Compound, Space group, System, Theory, Result
VSb2, I4/mcm, no spin, DFT (r2SCAN), formation energy -0.06 eV per atom
Li3BaMg2Sb3, P-4m2, -, HSEsol, volume 24.6 Å³ per atom